compound  space group  functional  bulk modulus [GPa]
SnSiO4  F-43m  SevenNet-l3i5 (machine-learned potential)  98